Simulation summary

Compound, Case, Functional, Remark, Maxwellian electron-impact ionization rate coefficient at T_e = 2 eV [m³/s], Maxwellian electron-impact ionization rate coefficient at T_e = 3 eV [m³/s], Maxwellian electron-impact ionization rate coefficient at T_e = 5 eV [m³/s], Maxwellian electron-impact ionization rate coefficient at T_e = 10 eV [m³/s]
gaseous SiF(OMe), name: fluoro(methoxo)silicon, binary-encounter-Bethe (BEB) theory on G0W0 levels//ωB97X-D3(BJ), not checked against measurements, 1.6e-16, 1.4e-15, 9.7e-15, 5.4e-14
gaseous BCl2(OSiH3), name: dichloro(siloxy)borane, binary-encounter-Bethe (BEB) theory on G0W0 levels//ωB97X-D3(BJ), not checked against measurements, 1.8e-16, 1.9e-15, 1.5e-14, 9e-14
gaseous CaO, name: calcium monoxide, binary-encounter-Bethe (BEB) theory on G0W0 levels//ωB97X-D3(BJ), not checked against measurements, 2.7e-15, 1.1e-14, 3.6e-14, 1.1e-13
gaseous Fe(OH)(Me-amd), "name: (N,N'-dimethylacetamidinato)(hydroxo)iron", binary-encounter-Bethe (BEB) theory on G0W0 levels//ωB97X-D3(BJ), not checked against measurements, 7.3e-16, 4.9e-15, 2.9e-14, 1.4e-13
gaseous Hf(OMe)4(OH2), name: aquatetramethoxohafnium, binary-encounter-Bethe (BEB) theory on G0W0 levels//ωB97X-D3(BJ), not checked against measurements, 5.9e-16, 4.9e-15, 3.3e-14, 1.7e-13
gaseous LuO, name: lutetium monoxide, binary-encounter-Bethe (BEB) theory on G0W0 levels//ωB97X-D3(BJ), not checked against measurements, 8.8e-16, 4.3e-15, 1.8e-14, 6.6e-14
gaseous P(O)H, name: hydridooxophosphorus, binary-encounter-Bethe (BEB) theory on G0W0 levels//ωB97X-D3(BJ), not checked against measurements, 1e-16, 9e-16, 6.3e-15, 3.4e-14
gaseous SiCl2(NEtMe), name: dichloro(ethylmethylamido)silicon, binary-encounter-Bethe (BEB) theory on G0W0 levels//ωB97X-D3(BJ), not checked against measurements, 5.8e-16, 4.4e-15, 2.9e-14, 1.5e-13
gaseous [InI3]2, name: indium triiodide dimer, binary-encounter-Bethe (BEB) theory on G0W0 levels//ωB97X-D3(BJ), not checked against measurements, 2.1e-15, 1.5e-14, 8.4e-14, 3.6e-13
gaseous Cu(nacnac)(C2H4), "name: (N,N'-dimethyl-2,4-pentanediiminato)(ethylene)copper", binary-encounter-Bethe (BEB) theory on Hartree-Fock orbitals with an ωB97M-V threshold, not checked against measurements, 1.4e-15, 7.4e-15, 3.8e-14, 1.8e-13
gaseous GeMe2(NH2)2, name: diaminodimethylgermane, binary-encounter-Bethe (BEB) theory on G0W0 levels//ωB97X-D3(BJ), not checked against measurements, 4.1e-16, 3.3e-15, 2.1e-14, 1.1e-13
gaseous Fe(OAc)3, name: tris(acetato)iron, binary-encounter-Bethe (BEB) theory on Hartree-Fock orbitals with an ωB97M-V threshold, not checked against measurements, 1.6e-16, 1.9e-15, 1.7e-14, 1.1e-13